Calculated properties

With transition-state theory with Eckart tunneling on PW6B95-D3(BJ)//ωB97X-D3(BJ), we obtain for the gas-phase protolysis MoHCp(CO)3 + N2H4 → Mo(NH2NH)Cp(CO)3 + H2 (remark: the same calculation in ωB97M-V missed its lab check on rates; part of the path wasn't followed, so the barrier may be higher) a log10 of the rate constant in cm³ molecule⁻¹ s⁻¹ (100 °C, high-pressure limit) of -47.4, a log10 of the rate constant in cm³ molecule⁻¹ s⁻¹ (200 °C, high-pressure limit) of -40.3, a log10 of the rate constant in cm³ molecule⁻¹ s⁻¹ (300 °C, high-pressure limit) of -35.7 and a log10 of the rate constant in cm³ molecule⁻¹ s⁻¹ (400 °C, high-pressure limit) of -32.3. With transition-state theory with Eckart tunneling on PBE0-D3(BJ)//ωB97X-D3(BJ), we obtain for the gas-phase silylation Co(tmeda)Cl2 + SiH2Cl2 → Co(SiHCl2)(tmeda)Cl + HCl (tmeda: tetramethylethylenediamine) (remark: not checked against measurements) a log10 of the rate constant in cm³ molecule⁻¹ s⁻¹ (100 °C, high-pressure limit) of -32.7, a log10 of the rate constant in cm³ molecule⁻¹ s⁻¹ (200 °C, high-pressure limit) of -29.1, a log10 of the rate constant in cm³ molecule⁻¹ s⁻¹ (300 °C, high-pressure limit) of -26.7 and a log10 of the rate constant in cm³ molecule⁻¹ s⁻¹ (400 °C, high-pressure limit) of -25.0. With transition-state theory with Eckart tunneling on CCSD(T)//ωB97X-D3(BJ), we obtain for the formation of ScCl2 and GeH3Cl from ScCl3 and GeH3 via gas-phase abstraction (remark: not checked against measurements; in ωB97M-V at 300 °C it's limited by the products' separation, so only an upper bound; overstated, as the saddle lies below the reactants; its basis overbinds saddles with such heavy atoms, so the barrier is probably too low) a log10 of the rate constant in cm³ molecule⁻¹ s⁻¹ (100 °C, high-pressure limit) of -25.2, a log10 of the rate constant in cm³ molecule⁻¹ s⁻¹ (200 °C, high-pressure limit) of -22.0, a log10 of the rate constant in cm³ molecule⁻¹ s⁻¹ (300 °C, high-pressure limit) of -19.8 and a log10 of the rate constant in cm³ molecule⁻¹ s⁻¹ (400 °C, high-pressure limit) of -18.3. Calculations on the bimolecular gas-phase exchange MoOF4 + TiCl4 → MoOClF3 + TiCl3F with transition-state theory with Eckart tunneling on CCSD(T)//ωB97X-D3(BJ) (remark: not checked against measurements; part of the path wasn't followed, so the barrier may be higher; its basis overbinds saddles with such heavy atoms, so the barrier is probably too low) yield a log10 of the rate constant in cm³ molecule⁻¹ s⁻¹ (100 °C, high-pressure limit) of -17.4, a log10 of the rate constant in cm³ molecule⁻¹ s⁻¹ (200 °C, high-pressure limit) of -16.8, a log10 of the rate constant in cm³ molecule⁻¹ s⁻¹ (300 °C, high-pressure limit) of -16.3 and a log10 of the rate constant in cm³ molecule⁻¹ s⁻¹ (400 °C, high-pressure limit) of -16.0. Calculations on the gas-phase ligand transfer Pt(acac)2 + SiCl4 -> Pt(acac)Cl + SiCl3OC(CH3)(CHC(CH3)(O)) (acac: acetylacetonate) with transition-state theory with Eckart tunneling on r²SCAN-D4//ωB97X-D3(BJ) (remark: not checked against measurements) yield a log10 of the rate constant in cm³ molecule⁻¹ s⁻¹ (100 °C, high-pressure limit) of -33.2, a log10 of the rate constant in cm³ molecule⁻¹ s⁻¹ (200 °C, high-pressure limit) of -29.4, a log10 of the rate constant in cm³ molecule⁻¹ s⁻¹ (300 °C, high-pressure limit) of -26.9 and a log10 of the rate constant in cm³ molecule⁻¹ s⁻¹ (400 °C, high-pressure limit) of -25.2. With transition-state theory with Eckart tunneling on r²SCAN-D4//ωB97X-D3(BJ), we obtain for the bimolecular gas-phase exchange NbI5 + SiH2Cl2 → NbHI4 + SiHCl2I (remark: not checked against measurements) a log10 of the rate constant in cm³ molecule⁻¹ s⁻¹ (100 °C, high-pressure limit) of -25.3, a log10 of the rate constant in cm³ molecule⁻¹ s⁻¹ (200 °C, high-pressure limit) of -23.3, a log10 of the rate constant in cm³ molecule⁻¹ s⁻¹ (300 °C, high-pressure limit) of -21.9 and a log10 of the rate constant in cm³ molecule⁻¹ s⁻¹ (400 °C, high-pressure limit) of -21.0. Calculations on the protonolysis reaction GeCl2F2(g) + HF(g) → GeClF3(g) + HCl(g) with transition-state theory with Eckart tunneling on ωB97M-V//ωB97X-D3(BJ) (remark: this method missed its lab check on rates) yield a log10 of the rate constant in cm³ molecule⁻¹ s⁻¹ (100 °C, high-pressure limit) of -26.4, a log10 of the rate constant in cm³ molecule⁻¹ s⁻¹ (200 °C, high-pressure limit) of -23.6, a log10 of the rate constant in cm³ molecule⁻¹ s⁻¹ (300 °C, high-pressure limit) of -21.7 and a log10 of the rate constant in cm³ molecule⁻¹ s⁻¹ (400 °C, high-pressure limit) of -20.4. With transition-state theory with Eckart tunneling on PBE0-D3(BJ)//ωB97X-D3(BJ), we obtain for the gas-phase oxidative addition CuCp + SiH2Cl2 → CuH(SiHCl2)Cp (remark: the same calculation in ωB97M-V missed its lab check on rates; part of the path wasn't followed, so the barrier may be higher; needs a change of spin, so may be far slower; may be far slower at low pressure; a path in another spin may be far faster) a log10 of the rate constant in cm³ molecule⁻¹ s⁻¹ (100 °C, triplet path, high-pressure limit) of -32.5, a log10 of the rate constant in cm³ molecule⁻¹ s⁻¹ (200 °C, triplet path, high-pressure limit) of -28.4, a log10 of the rate constant in cm³ molecule⁻¹ s⁻¹ (300 °C, triplet path, high-pressure limit) of -25.7 and a log10 of the rate constant in cm³ molecule⁻¹ s⁻¹ (400 °C, triplet path, high-pressure limit) of -23.7. With transition-state theory with Eckart tunneling on PBE0-D3(BJ)//ωB97X-D3(BJ), we obtain for the gas-phase reaction Hf(CH3O)3Cp + SiH(OSiH3)3 → Hf(Si(OSiH3)3)(CH3O)3 + CpH (second reactant: a molecular model of a hydride; surface modeled: silica) (remark: not checked against measurements; another of the model's groups binds in the highest saddle, which may lie too low) a log10 of the rate constant in cm³ molecule⁻¹ s⁻¹ (100 °C, high-pressure limit) of -49.3, a log10 of the rate constant in cm³ molecule⁻¹ s⁻¹ (200 °C, high-pressure limit) of -42.4, a log10 of the rate constant in cm³ molecule⁻¹ s⁻¹ (300 °C, high-pressure limit) of -37.9 and a log10 of the rate constant in cm³ molecule⁻¹ s⁻¹ (400 °C, high-pressure limit) of -34.7. With transition-state theory with Eckart tunneling on r²SCAN-D4//ωB97X-D3(BJ), we obtain for the gas-phase ligand exchange Sn(N(CH3)2)4 + Zn(C2H5)2 → Sn(N(CH3)2)3(C2H5) + Zn(N(CH3)2)(C2H5) (remark: not checked against measurements; overstated, as the saddle lies below the reactants) a log10 of the rate constant in cm³ molecule⁻¹ s⁻¹ (100 °C, high-pressure limit) of -14.8, a log10 of the rate constant in cm³ molecule⁻¹ s⁻¹ (200 °C, high-pressure limit) of -15.2, a log10 of the rate constant in cm³ molecule⁻¹ s⁻¹ (300 °C, high-pressure limit) of -15.3 and a log10 of the rate constant in cm³ molecule⁻¹ s⁻¹ (400 °C, high-pressure limit) of -15.4. Calculations on the insertion reaction AlF3 + SiHCl → Al(SiHClF)F2 in the gas phase with transition-state theory with Eckart tunneling on ωB97M-V//ωB97X-D3(BJ) (remark: this method missed its lab check on rates; in ωB97M-V at 300 °C it's limited by collisions, so only an upper bound; overstated, as the saddle lies below the reactants; may be far slower at low pressure) yield a log10 of the rate constant in cm³ molecule⁻¹ s⁻¹ (100 °C, high-pressure limit) of -9.4, a log10 of the rate constant in cm³ molecule⁻¹ s⁻¹ (200 °C, high-pressure limit) of -9.4, a log10 of the rate constant in cm³ molecule⁻¹ s⁻¹ (300 °C, high-pressure limit) of -9.4 and a log10 of the rate constant in cm³ molecule⁻¹ s⁻¹ (400 °C, high-pressure limit) of -9.4. With transition-state theory with Eckart tunneling on ωB97M-V//ωB97X-D3(BJ), we obtain for the bimolecular gas-phase exchange SnH3Cl + SiH4 → SnH4 + SiH3Cl (remark: not checked against measurements) a log10 of the rate constant in cm³ molecule⁻¹ s⁻¹ (100 °C, high-pressure limit) of -34.4, a log10 of the rate constant in cm³ molecule⁻¹ s⁻¹ (200 °C, high-pressure limit) of -29.7, a log10 of the rate constant in cm³ molecule⁻¹ s⁻¹ (300 °C, high-pressure limit) of -26.6 and a log10 of the rate constant in cm³ molecule⁻¹ s⁻¹ (400 °C, high-pressure limit) of -24.4. With transition-state theory with Eckart tunneling on PBE0-D3(BJ)//ωB97X-D3(BJ), we obtain for the gas-phase protonolysis CpIr(cod) + N2H4 → Ir(NH2NH)(cod) + CpH (cod: 1,5-cyclooctadiene) (remark: the same calculation in ωB97M-V missed its lab check on rates) a log10 of the rate constant in cm³ molecule⁻¹ s⁻¹ (100 °C, high-pressure limit) of -31.9, a log10 of the rate constant in cm³ molecule⁻¹ s⁻¹ (200 °C, high-pressure limit) of -28.3, a log10 of the rate constant in cm³ molecule⁻¹ s⁻¹ (300 °C, high-pressure limit) of -25.9 and a log10 of the rate constant in cm³ molecule⁻¹ s⁻¹ (400 °C, high-pressure limit) of -24.2. With transition-state theory with Eckart tunneling on PW6B95-D3(BJ)//ωB97X-D3(BJ), we obtain for the protonolysis reaction Ti(CH3O)3Cl(g) + CH3OH(g) → Ti(CH3O)4(g) + HCl(g) (remark: the same calculation in ωB97M-V missed its lab check on rates) a log10 of the rate constant in cm³ molecule⁻¹ s⁻¹ (100 °C, high-pressure limit) of -16.6, a log10 of the rate constant in cm³ molecule⁻¹ s⁻¹ (200 °C, high-pressure limit) of -16.1, a log10 of the rate constant in cm³ molecule⁻¹ s⁻¹ (300 °C, high-pressure limit) of -15.7 and a log10 of the rate constant in cm³ molecule⁻¹ s⁻¹ (400 °C, high-pressure limit) of -15.5. With transition-state theory with Eckart tunneling on PBE0-D3(BJ)//ωB97X-D3(BJ), we obtain for the gas-phase silylation ScCp2Cl + Si2H6 → Sc(SiH3)Cp2 + SiH3Cl (remark: not checked against measurements) a log10 of the rate constant in cm³ molecule⁻¹ s⁻¹ (100 °C, high-pressure limit) of -29.4, a log10 of the rate constant in cm³ molecule⁻¹ s⁻¹ (200 °C, high-pressure limit) of -26.6, a log10 of the rate constant in cm³ molecule⁻¹ s⁻¹ (300 °C, high-pressure limit) of -24.8 and a log10 of the rate constant in cm³ molecule⁻¹ s⁻¹ (400 °C, high-pressure limit) of -23.4. With transition-state theory with Eckart tunneling on ωB97M-V//ωB97X-D3(BJ), we obtain for the gas-phase ligand exchange Rh(C2H4)2(acac) + Si2H6 → RhH(C2H4)2 + CH3C(O)CHC(CH3)OSiH2SiH3 (acac: acetylacetonate) (remark: not checked against measurements) a log10 of the rate constant in cm³ molecule⁻¹ s⁻¹ (100 °C, high-pressure limit) of -26.8, a log10 of the rate constant in cm³ molecule⁻¹ s⁻¹ (200 °C, high-pressure limit) of -24.2, a log10 of the rate constant in cm³ molecule⁻¹ s⁻¹ (300 °C, high-pressure limit) of -22.6 and a log10 of the rate constant in cm³ molecule⁻¹ s⁻¹ (400 °C, high-pressure limit) of -21.4.